Computed values

When a sheet of Ti2CO2 [I-4m2] (2 layers) is calculated with optB88-vdW, the electron affinity is 6.0 eV.

We ran DFT-LDA on a sheet of SnHfO3 [R-3] (1 monolayer) and found that its electron affinity is 2.3 eV.

When the (0001) surface of α-Ga2O3 [R-3c] (6.7 Å film) is calculated with HSE06@PBE, the electron affinity is 3.6 eV. In experiments on Ga2O3 (β), the electron affinity is 4 eV (bulk).

When the (0001) surface of α-quartz SiO2 [P3221] (7.3 Å film) is calculated with r2SCAN meta-GGA, the electron affinity is 4.5 eV. Experiment gives SiO2 (amorphous) an electron affinity of 0.9 eV (298 K).